Calculated properties

| compound | system | functional | remark | representative Ti-to-nearest-Ti distance [Å] | typical nearest-neighbour distance from Ti to N [Å] | typical nearest-neighbour distance from Ti to Ta [Å] | representative N-to-nearest-N distance [Å] | typical nearest-neighbour distance from N to Ta [Å] | representative Ta-to-nearest-Ta distance [Å] |
|---|---|---|---|---|---|---|---|---|---|
| a-Ta48Ti12N40 | liquid-quenched | PBEsol | one sample is partly crystalline; a learned potential made the glass | 2.91 | 2.02 | 2.81 | 2.71 | 2.07 | 2.79 |